Simulation summary

formula, space group, case, method, remark, result
amorphous Ga-Zn oxide (Ga:Zn = 1:1), -, "O atom (neighbours Ga at 1.83 Å (which has 4 O), Zn at 1.94 Å (4 O), Zn at 2.02 Å (4 O); 3.4 Å from the defect) at an O vacancy (charge 0; the missing O was bonded to 1 Ga and 3 Zn; nearest metals Ga at 1.6 Å, Zn at 1.8 Å, Zn at 2.5 Å, Zn at 2.7 Å and Ga at 3.6 Å)", r²SCAN with half a core hole, such values missed their lab check; a learned potential made the glass, "ΔE_onset (O K-edge XAS, relative to the same atom without the defect) -0.38 eV; O K-edge NEXAFS centroid shift referenced to the same atom without the defect 0.24 eV"
monoclinic HfO2, P21/c, "Sr-on-Hf substitution paired with an interstitial Li atom, spin magnetic moments of 1 and 0 μB in charge states 0 and -1, respectively, metastable in charge state -1", HSE06 hybrid DFT, one charge is never the lowest (negative U), (0/-) CTL above the VBM 0.98 eV; (0/-) CTL below the CBM 4.74 eV
"Si0.5Ge0.5(100)-(2×1), with one Cl on each dimer atom", -, "etch step (*Ge)SiCl3 + Cl(g) → *Ge• + SiCl4(g) (Cl• breaking the last Si-Ge back bond, from the Si side; once the site has reacted with 2 Cl2), at a site where one Si atom starts bonded to Cl at 2.07, Cl at 2.07, Cl at 2.09, Cl at 2.68, Ge at 2.55 Å, 1.22 nm² cell", transition-state theory on rev-vdW-DF2//r²SCAN+rVV10, r2SCAN+rVV10 missed its lab check on barriers; includes the strain of a crowded layer; one random arrangement of the alloy; semilocal DFT tends to lower or remove radicals' barriers, "base-10 logarithm of the forward rate constant in s⁻¹ at 25 °C, with the adsorbed state as the initial state 6.8; base-10 logarithm of the forward rate constant in s⁻¹ at 250 °C, with the adsorbed state as the initial state 9.2; base-10 logarithm of the forward rate constant in s⁻¹ at 600 °C, with the adsorbed state as the initial state 10.5"
elementary step SiHCl3* → SiCl3* + H* on the Si-terminated (10-12) surface of NbSi2 at a preadsorbed Si coverage of 13.7 nm⁻², -, simulation cell of 1.53 nm² in the surface plane, RPBE//rev-vdW-DF2, the layer has a lower arrangement that the search missed; the surface itself rearranges, "transition-state level on the energy profile, with the gas-phase reactant as zero 1.05 eV"
ferroelectric orthorhombic (Pca2_1) Hf0.5Zr0.5O2(001) sandwiched between short-circuited Si-terminated CoSi2(001) electrodes, -, "8 cation planes thick, ordered alloy, fluorite-type CoSi2 strained to fit the film, abrupt single-domain model, polarization counted from cubic fluorite, with 1/2 N added for each outermost cation at its top interface, polarized away from the top interface", PBEsol on r²SCAN+rVV10 geometries, the same calculation in HSE06 missed its lab check; the electrode is strained by up to 5.1%, electron barrier height for polarization directed away from the interface 1.01 eV; φBn at the interface where P points from the film into the electrode 1.29 eV; p-type Schottky barrier with polarisation pointing away from the interface 2.99 eV; φBp at the interface where P points from the film into the electrode 2.72 eV
reconstructed amorphous SiO2 with free OH after addition of HF at 0.7 per nm², -, "recoil ejection of SiF(OH) from the surface, COM kick to SiF(OH) along the outward normal, 2 Si-O bonds to slab, group's Si at depth 1.39 Å from topmost atom, A_cell = 1.45 nm², T = 0 K", RPBE on r²SCAN geometries, not checked against measurements; a learned potential made the glass, unrelaxed removal energy of neutral SiF(OH) (all atoms fixed) 9.84 eV
ZnTe (F-43m) with Br on 1.56% of the Te sites (2.8×10²⁰ cm⁻³), -, "periodic array of neutral dopants, at the undoped r2SCAN+rVV10 lattice, no spin-orbit coupling", LAK on r²SCAN geometries, not checked against measurements, penetration of the Fermi level into the rigid conduction band of the undoped host filled with as many electrons 0.395 eV; rigid-band density of states at the Fermi level of the undoped host at the same electron concentration 2.6e+21 per eV per cm³
bare rutile-phase GeO2(110) slab, -, "reaction Ge(hfac)3* + Hhfac(g) → Ge(hfac)4* + H* (on O) at a top Ge atom (originally bonded to 5 O), lateral cell area of 1.43 nm²", rev-vdW-DF2//r²SCAN+rVV10, not checked against measurements; a state may be metastable; crowded by its periodic images; sensitive to the slab's thickness, reaction energy of the ligand uptake step -0.12 eV